Simulation summary

We ran ωB97M-V without VV10//ωB97X-D3(BJ) on gaseous GeH2(NMe2) (name: (dimethylamido)dihydridogermanium) and found that its permanent electric dipole moment is 1.22 D.

We ran ωB97M-V without VV10//ωB97X-D3(BJ) on gaseous InS (name: indium monosulfide) and found that its permanent electric dipole moment is 4.34 D.